1. monoclinic double perovskite La₂MgHfO₆: r2SCAN meta-GGA calculated density 7.28 g/cc, signed distance to the hull of all other phases (positive above) -3 meV per atom, E_coh 6.93 eV/atom
2. Mn2NTe (space group P4/nmm): r2SCAN meta-GGA calculated density 5.57 g/cc, signed distance to the hull of all other phases (positive above) 88 meV per atom, E_coh 3.89 eV/atom, total DOS at the Fermi energy 0.32 per eV per atom